crystal & space group & system & theory & remark & result \\
\hline
an O vacancy with added 2 H near the interface of amorphous ZrO2 on amorphous SiO2 & - & 0.3 Å into the amorphous ZrO2 from interface 1 & hybrid DFT (HSE06) & one site in one model; a metastable level; the passivant doesn't stay bonded at the defect; the defect moves or rebonds away from this site; this method missed its lab check & +3/+2 trap level above the valence band edge of amorphous ZrO2 1.60 eV \\
cobalt monoaluminide & Pm-3m & interstitial helium (He(i)) diffusion & PBEsol + harmonic transition-state theory on rescaled r2SCAN geometries and vibrations & not checked against measurements; run without spin, though r2SCAN would give the crystal moments; the barrier differs much at the rougher settings that chose the path; most of the impurity would be trapped at vacancies, so a measured diffusivity would be lower & log₁₀ D (D in m²/s) at 100 °C -10.4; log₁₀ D (D in m²/s) at 400 °C -8.4; log₁₀ D (D in m²/s) at 800 °C -7.5; diffusion Ea (local Arrhenius slope, 400 °C) 0.33 eV; common logarithm of the diffusion frequency factor D₀ in m²/s at 400 °C -6.0 \\
SiI3CH3* → CH3* + SiI3* on HfSi(210) (Si-term., b < c < a) & - & - & harmonic transition-state theory on rev-vdW-DF2 & this method missed its lab check on barriers; it probably has a faster way to split; only an estimate, as no saddle converged & log10 of the reaction probability per gas-surface collision at 300 °C 0.0 \\
hydroxylated (010) surface of β-Ga2O3 with terminal and bridging OH densities of 5.8 and 5.8 nm⁻², respectively & - & reaction O-SnI3* + H2O → O-SnI2(OH)* + HI (co-reactant's ligand exchange; following O-H* + SnI4 → O-SnI3* + HI; the grafted Sn is bonded to one O and two OH of the surface), lateral cell area of 1.37 nm² & r2SCAN+rVV10 & not checked against measurements & ΔE_ads before reaction (negative if bound) -0.98 eV; reaction energy ΔE, separated reactants → separated products 0.59 eV; reaction energy at the most stable site found, from separated reactants to separated products 0.41 eV \\
[Fe(C6H4O2)(OH)(H2O)2]⁻(aq) & - & distorted trigonal bipyramidal, quintet, ligand bound by 2 phenolic O; ligand, in any protonation state: catecholate & B3LYP-D4/C-PCM with no outer waters & - & bond length r(O-H) at the H bearing the most positive charge 0.971 Å; vibrational ZPE 381.0 kJ mol⁻¹; coordination number of Fe 5 \\
Ti–N bond breaking by OH⁻(aq) in the TiF3-NH2 cluster model of an oxidized Ti nitride surface & - & 3 extra explicit H2O, [etchant] = 1 M, hydrolysis pathway & B3LYP-D4/C-PCM & this method missed its lab check; the metal has fewer neighbors than in many solids, so may react far more easily than its film; the metal may hold too few waters; ωB97M-V's barriers on metals are below measured ones & Gibbs free energy increase at 25 °C between the two points that define the ωB97M-V barrier 32.2 kJ mol⁻¹ \\
(2×1)-reconstructed Si(100) surface with each dimer atom capped by a single H & - & band of the B-B stretch of BH2 bonded to B (mixed with the skeletal bend at Si bonded to B and three Si; one mode per cell) at the reacting site after the step Si-H* + B2H6 → Si-B2H5* + H2, A_cell = 1.2 nm² & rev-vdW-DF2 & not checked against measurements; the product may have lower forms & per-cell infrared absorption intensity for light polarized normal to the surface 0.5 km/mol \\
tetragonal germanium(IV) oxide & - & cadmium atom occupying a germanium lattice site (Cd(Ge)), charge 0, spin 1, about D2h symmetry, nucleus: O with 3 Ge at 1.87 to 1.91 Å, 4.44 Å from the atom with the most spin, mean of 8 alike & r2SCAN on HSE06 geometries & - & quadrupolar coupling constant χ of oxygen-17 7.57 MHz; N↑ − N↓ in the atom's Voronoi cell 0.024 electrons \\
noncrystalline SiO2 with a mixed termination of Me3SiO (2.1 per nm²) and OH (2.1 per nm²) & - & etch step (*O)3Si(OH) + HF(g) + NH3(g) → (*O)2SiF(OH) + *OH + NH3(g) (HF breaking the Si-O back bond, with NH3 as the proton's relay), four-coordinate Si site, Si-O = 1.60/1.61/1.62/1.65 Å in the initial state, 1.61 Å bond dissociates, 1.45 nm² periodic cell & RPBE//r2SCAN+rVV10 & r2SCAN+rVV10 missed its lab check on barriers; a better way to the gas may need less; a lower path may exist; a proton is already shared or passed in the adsorbed state; one patch of a glass that a learned potential made; one site of one small amorphous model & overall energy barrier (largest increase from any state to a subsequent one, including desorption) 1.65 eV \\
monoclinic hafnium(IV) oxide & P21/c & vacancy–strontium defect pair (V(O)–Sr(Hf)), O site with 3 Hf ligands, mean bond length 2.08 Å, net spin moment 1 μB when the charge is +1 and 0 μB when it is 0 & HISS & one charge is never the lowest (negative U) & ΔQ in the one-dimensional configuration coordinate diagram (+1/0) 3.47 amu^½ Å; largest shift in atomic position between the relaxed +1 and 0 charge states 0.24 Å \\
4H-SiC(000-1), with one H on each top C atom & - & etch step (*Si)CH3 + *Si-H → *Si-*Si + CH4(g) (CH4 leaving, with a neighbour's H; once the site has reacted with 2 H2), 0.98 nm² cell & r2SCAN+rVV10 & on the hexagonally stacked one of this polytype's two terraces & C-H distance at the transition state (a bond that the reaction forms) 1.48 Å; scissile Si–H bond length in the transition structure 1.80 Å; scissile C–Si bond length in the transition structure 2.48 Å; lower bound on the magnitude of the TS imaginary frequency 1311 cm⁻¹ \\
tetragonal SrTiO3 & I4/mcm & Hg on Ti's site, charge -1, spin 1/2, about C1 symmetry, nucleus: O with 1 Ti at 1.78 Å, 1 Hg at 2.24 Å and 3 Sr at 2.47 to 2.99 Å, 2.24 Å from the atom with the most spin & r2SCAN on HSE06 geometries & this charge is never the stable one; some of the distortion may be the host's own; in a test radical the isotropic part was over 25% off the all-electron value & isotropic hyperfine interaction with the oxygen-17 nucleus 8.26 MHz; anisotropic ¹⁷O hyperfine coupling constant b (A∥ = a + 2b) 0.39 MHz \\